{"formula": "Al₈P₅Sb₃", "sg": "Pm", "xc": "PBEsol", "V/N [Å3/atom]": 23.3}
{"formula": "Hg₃MgSe₄", "sg": "I4̄2m", "xc": "r2SCAN", "min. optical phonon freq. at Γ (imag. as negative) [1/cm]": 19.51, "average κ_L at room temperature [W/(m K)]": 0.559, "κ_L along the c axis at room temperature [W/(m K)]": 0.585, "direction-averaged lattice contribution to the thermal conductivity at room temperature with every element isotopically pure [W/(m K)]": 0.560}
{"formula": "Si5GeSn4", "sg": "R3m", "case": "at 2 GPa", "xc": "MACE-MPA-0 (machine-learned potential)", "V/N [Å3/atom]": 25.6}
{"formula": "SnAlSc₆C₂", "sg": "Fm3̄m", "xc": "PBEsol", "V/N [Å3/atom]": 17.9}
{"formula": "Sn₂Mg₄BaSi", "sg": "P4/mmm", "xc": "HSE12", "electronic density of states near the Fermi level (within about 0.2 eV) [states/eV per atom]": 0.091}
{"formula": "Be₂BaN₂", "sg": "I4/mcm", "xc": "PBEsol", "remark": "without LO-TO splitting", "ω_max(Γ) [1/cm]": 1011}
{"formula": "SnCd₄Te₅", "sg": "R3̄m", "xc": "BLYP", "remark": "doubtful: it includes the strain energy of another functional's geometry", "formation energy from the elements [eV per atom]": -0.24}
{"formula": "Mn₇Pd", "sg": "Fm3̄m", "xc": "MACE-MPA-0 (machine-learned potential)", "min. optical phonon freq. at Γ (imag. as negative) [1/cm]": 61.92}
{"formula": "Nb2Zr2C3", "sg": "R3m", "xc": "HSE06", "electronic density of states near the Fermi level (within about 0.2 eV) [states/eV per atom]": 0.305}
{"formula": "Cu₂IrPt", "sg": "Fm3̄m", "case": "with the lattice vectors of PtAgCu₂", "xc": "PBEsol+SOC", "remark": "doubtful", "magnetic moment [μB per atom]": 0.03}
{"formula": "fluorite-type SnO2", "sg": "Fm-3m", "xc": "MS-PBEl", "formation energy from the elements [eV per atom]": -1.35, "observed": "SnO2 (tetragonal, P42/mnm): formation enthalpy -580.7 kJ/mol (298 K)"}
{"formula": "MgGeS₂", "sg": "R3̄m", "xc": "PBEsol", "V/N [Å3/atom]": 18.6}
{"formula": "La2BiO2", "sg": "I4/mmm", "case": "-0.8% biaxial strain in the (001) plane", "xc": "revTPSS", "electronic density of states near the Fermi level (within about 0.2 eV) [states/eV per atom]": 0.153}
{"formula": "SnHfS₄", "sg": "P3̄m1", "case": "+0.5% equibiaxial strain in (0001)", "xc": "vdW-DF-cx", "total energy per atom referenced to zero strain [meV/atom]": 0.554, "average of the two in-plane principal stresses (tension taken as positive) [GPa]": 0.798}
{"formula": "Cu₈RhNi", "sg": "P2/m", "xc": "PET-OMat-S (machine-learned potential)", "G_H [GPa]": 59.36, "modulus of elasticity (Hill average) [GPa]": 158.2, "frequency of the highest optical mode at Γ in the computed cell [1/cm]": 257.1, "formation energy referenced to the R3̄m phases of NiCu₄ and RhCu₄ [meV/atom]": -3.844, "ν (Hill average)": 0.332, "isotropic aggregate V_P [km s⁻¹]": 5.040}
{"formula": "GaAl2As3", "sg": "Cmc21", "xc": "GFN1-xTB (tight binding)", "G_H [GPa]": 29.28, "modulus of elasticity (Hill average) [GPa]": 76.08, "ν (Hill average)": 0.299, "empirically estimated Vickers hardness [GPa]": 4.421, "isotropic aggregate V_P [km s⁻¹]": 4.875, "speed of sound (shear waves, polycrystal) [km s⁻¹]": 2.609}